Compound, Space group, Functional, Calculated band gap [eV]
molybdenum carbide (Mo₄C₃), I4/mmm, MS1, 0.0